Computed values

At the r2SCAN+U level, Cs2Li3Mn3O8 (space group F222) (remark: the magnetic order is undecided) shows a net magnetic moment of 0.1 μB/atom.

At the DFT (PBE) level, PbSiF6 (lead fluosilicate) (space group I-4) shows a net magnetic moment of 0.0 μB/atom.

At the DFT (PBE) level, Hf2Ir5Cu (space group I4/mmm) shows a net magnetic moment of 0.0 μB/atom.

At the DFT (PBE) level, Cs2HgS2 (space group I4/mmm) shows a net magnetic moment of 0.0 μB/atom.

At the DFT (r2SCAN) level, BaIrP (space group P213) shows a net magnetic moment of 0.0 μB/atom.

According to DFT (r2SCAN), LiAgTe (space group F-43m) has a net magnetic moment of 0.0 μB/atom.

According to r2SCAN+rVV10, KRu2P2 (space group I4/mmm) has a net magnetic moment of 0.0 μB/atom.

According to DFT (r2SCAN), LaNi2Sn2 (space group P4/nmm) has a net magnetic moment of 0.0 μB/atom.

According to r2SCAN+U, HgMnF6 (space group R-3) has a net magnetic moment of 0.4 μB/atom.

At the r2SCAN+D4 level, TiI3Br (space group Pc) shows a net magnetic moment of 0.0 μB/atom.

According to DFT (r2SCAN), NiAs-type ScTe (space group P63/mmc) has a net magnetic moment of 0.0 μB/atom.

At the DFT (r2SCAN) level, Hf3Zr2Pb2C4 (space group R-3m) shows a net magnetic moment of 0.0 μB/atom.

At the r2SCAN+rVV10 level, Sc(OH)2Br (space group P-3m1) shows a net magnetic moment of 0.0 μB/atom.

At the optB86b-vdW level, BiBO3 (bismuth orthoborate) (space group R3m) shows a net magnetic moment of 0.0 μB/atom.

According to HSEsol, Cs2AgIBr2 (space group Pnma) has a net magnetic moment of 0.0 μB/atom.

At the r2SCAN+U level, Cr3V2O10 (space group Cm) shows a net magnetic moment of 0.5 μB/atom.

According to DFT (r2SCAN), CoMnO(AsO4) (space group C2/c) has a net magnetic moment of 0.0 μB/atom.

According to DFT (r2SCAN), CaBeC2 (space group Amm2) has a net magnetic moment of 0.0 μB/atom.

At the DFT (PBE) level, Cs3AuTe (space group R-3) shows a net magnetic moment of 0.0 μB/atom.

According to DFT (PBE), TaNb4Si3 (space group I4/mcm) has a net magnetic moment of 0.0 μB/atom.

According to r2SCAN+D4, UTi2 (space group R3m) has a net magnetic moment of 0.0 μB/atom.

According to DFT (PBE), Gd2CS (space group R-3m) has a net magnetic moment of 0.0 μB/atom.

At the hybrid DFT (HSE06) level, AgCd2GaTe4 (space group I-4) shows a net magnetic moment of 0.0 μB/atom.

At the DFT (PBE) level, Cs2Hg2MnS4 (space group I-4) shows a net magnetic moment of 0.0 μB/atom.